Simulation summary

At the r2SCAN+rVV10//rev-vdW-DF2 level, the elementary step CH3CH* + O* → CH2CH* + OH* on Mo(321) (remark: not checked against measurements) shows a reaction energy relative to isolated adsorbed species, without coadsorbate interactions of -0.08 eV.
According to r2SCAN+rVV10//rev-vdW-DF2, the reaction OSiO* → SiO* + O* on Ru(10-15) (remark: not checked against measurements) has a reaction energy relative to isolated adsorbed species, without coadsorbate interactions of -0.28 eV.
According to PBE0-D3(BJ) on r2SCAN+rVV10 geometries, the reaction Si-O + H2 → Si-H + H-O of one molecule with one Si-O bond in SiO2 with an amorphous structure (for one 1.65 Å Si–O bond chosen for its low-energy transition state, attacked Si coordinated by 4 O, leaving O by 2 Si, Si–O–Si angle 157°) (remark: the same calculation in r2SCAN+rVV10 missed its lab check on reaction energies; a learned potential made the glass) has a ΔE_rxn (vs. free molecule + empty glass, negative = favourable) of 0.15 eV.